[ωB97M-V/SMD//B3LYP-D4] cleavage of the Ti–O bond of the titanium silicate cluster model Ti(OH)3-OSi(OH)3 by HF2⁻ in water, 3 extra explicit H2O, [etchant] = 1 M, incoming ligand coordinates to the metal first (remark: this method missed its lab check; includes the metal's uptake of water; the metal may hold too few waters; forms with a further bridge, which can be much lower, were left out): reactant-complex free energy at 25 °C, referenced to the free reactants = -7.4 kJ/mol, ΔG_TS1 relative to the sum of the isolated reactants (Ti–F bond making, T = 25 °C) = 6.5 kJ/mol, ΔG of the first intermediate (bond unbroken, new non-aqua ligand on the metal) vs. separated reactants at 25 °C = -31.7 kJ/mol, Gibbs free energy of TS2 (Ti–F bond formation) relative to the separated reactants at 25 °C = -19.5 kJ/mol, relative free energy of the bond-intact second intermediate bearing a new non-aqua ligand on the metal (25 °C, sum of isolated reactants set to zero) = -64.5 kJ/mol, Gibbs free energy of TS3 (2 H transfers) relative to the separated reactants at 25 °C = -9.0 kJ/mol
[PBE0-D3(BJ)/SMD//B3LYP-D4] Si-Si bond cleavage in SiH(SiH3)2-SiH3 (a cluster model of silicon) by H3PO4 in aqueous solution, 3 extra explicit H2O, [etchant] = 1 M, direct route, no adduct (remark: this method missed its lab check): reactant-complex free energy at 25 °C, referenced to the free reactants = 29.1 kJ/mol, ΔG‡ relative to separated reactants (Si-O forming, Si-Si breaking, 2 H transfers, 25 °C) = 146.9 kJ/mol, Gibbs free energy of the product complex relative to the separated reactants at 25 °C = -17.0 kJ/mol
[ωB97M-V/SMD//B3LYP-D4] aqueous cleavage of the Sn-O bond of Sn(OH)3-OIn(OH)2(H2O) (a cluster model of an oxide of In, Ga, Zn or Sn, such as IGZO or ITO) by HF, 3 extra explicit H2O, [etchant] = 1 M, incoming ligand coordinates to the metal first (remark: this method missed its lab check; includes the metal's uptake of water; the metal may hold too few waters; forms with a further bridge, which can be much lower, were left out): reactant-complex free energy at 25 °C, referenced to the free reactants = -82.1 kJ/mol, ΔG_TS1 relative to the sum of the isolated reactants (Sn–F bond making, T = 25 °C) = -62.9 kJ/mol, ΔG(separated reactants → intermediate) at 25 °C, with the bond still intact and a new ligand other than water on the metal = -125.1 kJ/mol, ΔG of TS2 vs. separated reactants (Sn–O cleavage, 25 °C) = -72.3 kJ/mol, Gibbs free energy of the product complex relative to the separated reactants at 25 °C = -74.7 kJ/mol
[ωB97M-V/C-PCM//B3LYP-D4] reaction of HCl with Si(OSiH3)F2–OSiH3 (model compound for SiO2) that cleaves the Si–O linkage in aqueous solution, associative route in 1 M pre-associated etchant with 3 extra explicit solvent waters (remark: this method missed its lab check): reactant-complex free energy at 25 °C, referenced to the free reactants = 31.0 kJ/mol, ΔG_TS1 relative to the sum of the isolated reactants (Si–O bond making, T = 25 °C) = 67.8 kJ/mol, ΔG of the first intermediate (adduct) vs. separated reactants at 25 °C = 62.4 kJ/mol, free energy of the Si–Cl bond-forming/H-transfer transition state TS2 at 25 °C relative to the reactants at infinite separation = 97.2 kJ/mol, relative free energy at 25 °C of the adduct formed as the second intermediate, with the sum of the isolated reactants set to zero = 79.1 kJ/mol, Gibbs free energy change from the isolated reactants to transition state 3 (silicon–oxygen bond scission) at 25 °C = 95.9 kJ/mol
[LC-ωPBE-D3(BJ)/SMD//B3LYP-D4] aqueous-phase hydrolysis of the In-N linkage by water in the In(OH)2(H2O)-NH2 cluster representing InN, hydrolysis in pure water, 3 additional explicit water molecules (remark: this method missed its lab check; includes the metal's uptake of water; the metal may hold too few waters): reactant-complex free energy at 25 °C, referenced to the free reactants = 1.4 kJ/mol, free energy change from the separate reactants to the In-N bond-breaking transition state at 25 °C = 42.7 kJ/mol, Gibbs free energy of the product complex relative to the separated reactants at 25 °C = 16.2 kJ/mol
[r²SCAN-D4/SMD//B3LYP-D4] aqueous-phase hydrolysis of the Si-O linkage by water in the Si(OSiH3)3-OH cluster representing SiO2, pure water, 3 explicit water molecules added, via the associative pathway (remark: this method missed its lab check): reactant-complex free energy at 25 °C, referenced to the free reactants = 10.6 kJ/mol, ΔG of the first intermediate (adduct) vs. separated reactants at 25 °C = 50.9 kJ/mol, relative free energy at 25 °C of the adduct formed as the second intermediate, with the sum of the isolated reactants set to zero = 68.4 kJ/mol, Gibbs free energy change for forming the third intermediate (adduct) from the isolated reactants at 25 °C = 51.9 kJ/mol, Gibbs free energy of the product complex relative to the separated reactants at 25 °C = 12.5 kJ/mol
[r²SCAN-D4/SMD//B3LYP-D4] aqueous cleavage of the Si-O bond of SiH2(OSiH3)-OSiH3 (a cluster model of hydrogen silsesquioxane) by water (helped by H3PO4), 3 added explicit waters, c(etchant) = 1 mol/L, along the associative path (remark: this method missed its lab check): reactant-complex free energy at 25 °C, referenced to the free reactants = 32.9 kJ/mol, Gibbs free energy of the first transition state (Si-O bond formation and 3 H transfers) relative to the separated reactants at 25 °C = 66.4 kJ/mol, free energy of the adduct intermediate relative to the isolated reactants at 25 °C = 61.7 kJ/mol, Gibbs free energy of the product complex relative to the separated reactants at 25 °C = 31.3 kJ/mol
[LC-ωPBE-D3(BJ)/SMD//B3LYP-D4] aqueous reaction of the OH⁻ anion with Zn(OH)(H2O)2-OGa(OH)2(H2O) (a model cluster for oxides of In, Ga, Zn or Sn, including IGZO and ITO) that breaks the Zn-O bond, extra explicit H2O: 3, etchant: 1 mol/L, reaction type: hydrolysis (remark: this method missed its lab check; includes the metal's uptake of water; the metal may hold too few waters; forms with a further bridge, which can be much lower, were left out): reactant-complex free energy at 25 °C, referenced to the free reactants = -23.7 kJ/mol, free energy change from the separate reactants to the Zn-O bond-breaking transition state at 25 °C = 4.7 kJ/mol, Gibbs free energy of the product complex relative to the separated reactants at 25 °C = -14.9 kJ/mol
[r²SCAN-D4/SMD//B3LYP-D4] hydrolytic cleavage of the silicon–oxygen bond of the SiO2 model compound Si(OH)3-OSi(OH)F2 facilitated by aqueous H3PO4, 3 added explicit waters, c(etchant) = 1 mol/L, along the associative path (remark: this method missed its lab check): reactant-complex free energy at 25 °C, referenced to the free reactants = -13.3 kJ/mol, ΔG of the first intermediate (adduct) vs. separated reactants at 25 °C = 32.4 kJ/mol, relative free energy at 25 °C of the adduct formed as the second intermediate, with the sum of the isolated reactants set to zero = 59.3 kJ/mol, Gibbs free energy of the product complex relative to the separated reactants at 25 °C = 3.7 kJ/mol
[LC-ωPBE-D3(BJ)/SMD//B3LYP-D4] Si-H scission by HF2⁻ (aq., Si(GeH3)(OH)2-H cluster for SiGe), 3 added explicit waters, c(etchant) = 1 mol/L, along the associative path (remark: this method missed its lab check): reactant-complex free energy at 25 °C, referenced to the free reactants = 14.2 kJ/mol, Gibbs free energy of the first transition state (Si-F bond formation and 2 H transfers) relative to the separated reactants at 25 °C = 57.6 kJ/mol, free energy of the adduct intermediate relative to the isolated reactants at 25 °C = 29.7 kJ/mol, free energy of the second transition state (Si–H bond breaking and hydrogen transfer) with respect to the isolated reactants at 25 °C = 62.4 kJ/mol, Gibbs free energy of the product complex relative to the separated reactants at 25 °C = -75.8 kJ/mol
[ωB97M-V/SMD//B3LYP-D4] reaction of HF with In(OH)2(H2O)–AsH2 (model compound for InAs) that cleaves the In–As linkage in aqueous solution, 3 extra explicit H2O, [etchant] = 1 M, incoming ligand coordinates to the metal first (remark: this method missed its lab check; includes the metal's uptake of water; the metal may hold too few waters): reactant-complex free energy at 25 °C, referenced to the free reactants = -22.8 kJ/mol, ΔG of the first intermediate (bond unbroken, new non-aqua ligand on the metal) vs. separated reactants at 25 °C = 0.8 kJ/mol, Gibbs energy ΔG at 25 °C of transition state 2 (3 hydrogen transfers) referenced to infinitely separated reactants = 64.1 kJ/mol, relative free energy of the bond-intact second intermediate bearing a new non-aqua ligand on the metal (25 °C, sum of isolated reactants set to zero) = 15.6 kJ/mol, Gibbs free energy change from the isolated reactants to transition state 3 (indium–arsenic bond scission) at 25 °C = 31.2 kJ/mol, Gibbs free energy of the product complex relative to the separated reactants at 25 °C = 13.9 kJ/mol
[r²SCAN-D4/SMD//B3LYP-D4] aqueous cleavage of the Sn-O bond of Sn(CH3)(OH)2-OSn(OH)2CH3 (a cluster model of a tin-oxo resist) by Cl⁻, 3 extra explicit H2O, [etchant] = 1 M, incoming ligand coordinates to the metal first (remark: this method missed its lab check; includes the metal's uptake of water; the metal may hold too few waters; forms with a further bridge, which can be much lower, were left out): reactant-complex free energy at 25 °C, referenced to the free reactants = -2.1 kJ/mol, ΔG(separated reactants → intermediate) at 25 °C, with the bond still intact and a new ligand other than water on the metal = -36.2 kJ/mol, ΔG of TS2 vs. separated reactants (Sn–O cleavage, 25 °C) = -3.2 kJ/mol, Gibbs free energy of the product complex relative to the separated reactants at 25 °C = -16.7 kJ/mol